First-principles data

When CsLa2I5 [Cmcm] is calculated with HSE06+D3, the theoretical least direct gap is 0.59 eV, the density is 5.33 g/cm³ and the energy above competing phases is 65 meV/atom.
When tetragonal KTlF4 [I4_1/amd, No. 141] is calculated with DFT (r2SCAN), the theoretical least direct gap is 2.45 eV.
When orthorhombic TlNO2 [Cmc2_1, No. 36] is calculated with DFT (PBEsol), the volume is 17.8 Å³ per atom.
When Mg2CoH6 [Fm-3m] is calculated with DFT (r2SCAN), the net moment is 0.07 μB per atom.
When tetragonal Ba3CaAu2Bi2 [P4_2/mcm, No. 132] is calculated with hybrid DFT (HSE06), the theoretical band gap is 0.74 eV.
We ran DFT (PBEsol) on orthorhombic Na2RaCdSb2 [Pmc2_1, No. 26] and found that its volume is 31.6 Å³ per atom.
We ran PBE+U on monoclinic CsMnO(TeO3) [C2/m, No. 12] and found that its density is 4.57 g/cm³.
When monoclinic BaPbAu4S4 [C2, No. 5] is calculated with DD-r²SCANH with spin-orbit coupling, the excess of the least direct gap over the band gap by DD-r2SCANH is 0.25 eV.
We ran r²SCAN+U on orthorhombic Rb2Li3Mn3O8 [F222, No. 22] and found that its theoretical least direct gap is 0.89 eV.
We ran LAK on orthorhombic NaAlSi [Pnma, No. 62] and found that its density is 2.24 g/cm³ and its energy above competing phases is 24 meV/atom.
We ran r²SCAN+U on CePO4 [Cmcm] (remark: the magnetic order is undecided) and found that its net moment is 0.00 μB per atom.
We ran r²SCAN+rVV10 on orthorhombic RbY2Te5 [Fmm2, No. 42] and found that its volume is 34.5 Å³ per atom.
We ran r²SCAN+rVV10 on HoO(OH) [R3m] and found that its energy of formation is -2.84 eV per atom.
When monoclinic Rb2WO4 [C2/m, No. 12] is calculated with hybrid DFT (HSE06), the energy of formation is -2.19 eV per atom.
We ran r²SCAN+rVV10 on trigonal Ca2Ge2ICl5 [P3m1, No. 156] and found that its volume is 28.9 Å³ per atom.
When tetragonal Ba4MgO5 [I4/m, No. 87] is calculated with r²SCAN+U, the energy of formation is -2.68 eV per atom.
We ran DFT (r2SCAN) on cubic ordered Zr3Sn0.5Si0.5 [Pm-3, No. 200] and found that its net moment is 0.20 μB per atom.
When hexagonal TiNi6B3 [P6_3mc, No. 186] is calculated with DFT (r2SCAN), the density is 7.53 g/cm³, the energy above competing phases is 128 meV/atom, the cohesive energy is 5.46 eV/atom and the states at Fermi level is 0.35 per eV per atom.
We ran DFT (PBE) on cubic LaAlO3 [Pm-3m] and found that its density is 6.41 g/cm³, its energy above competing phases is 8 meV/atom and its cohesive energy is 6.67 eV/atom. Measurements on LaAlO3 (pseudocubic perovskite, R-3c) find a density of 6.51 g/cm³ (single crystal, 298 K).
When orthorhombic K2NaAlAs2 [Ibam, No. 72] is calculated with HSEsol, the volume is 26.6 Å³ per atom.
We ran DFT (r2SCAN) on orthorhombic CsKTe [Pnma, No. 62] and found that its net moment is 0.00 μB per atom.
We ran DFT (r2SCAN) on tetragonal Be2OF2 [I-4m2, No. 119] and found that its density is 2.79 g/cm³, its energy above competing phases is 66 meV/atom and its cohesive energy is 5.67 eV/atom.
We ran DFT (PBE) on monoclinic Sr2Bi3F13 [Cm, No. 8] and found that its net moment is 0.00 μB per atom.
When hexagonal CsV3Sb4As [P6/mmm, No. 191] is calculated with DFT (r2SCAN), the volume is 27.0 Å³ per atom.
When monoclinic Ba2La2Th2O9 [C2/m, No. 12] is calculated with hybrid DFT (HSE06), the theoretical least direct gap is 5.17 eV.
When cubic LaPtAu [F-43m, No. 216] is calculated with DFT (r2SCAN), the net moment is 0.00 μB per atom.
We ran r²SCAN+rVV10 on triclinic Te2O3F2 [P-1, No. 2] and found that its energy of formation is -1.57 eV per atom.
When tetragonal SrMn2GaGe [I4mm, No. 107] is calculated with DFT (r2SCAN), the volume is 20.6 Å³ per atom.
We ran r²SCAN+U on trigonal CoF4 [P3, No. 143] and found that its theoretical least direct gap is 1.20 eV.
We ran DFT (PBE) on Mg4Rh7As6 [Im-3m] and found that its net moment is 0.00 μB per atom.
We ran PBE, unrelaxed on orthorhombic V2Cl5F [Fdd2, No. 43] and found that its mean altermagnetic splitting in PBE is 0.020 eV, its largest altermagnetic splitting in PBE is 0.06 eV and its largest site moment in PBE is 1.50 μB.
We ran DFT (r2SCAN) on tetragonal KAu2GeTe4 [I-42m, No. 121] and found that its energy of formation is -0.26 eV per atom.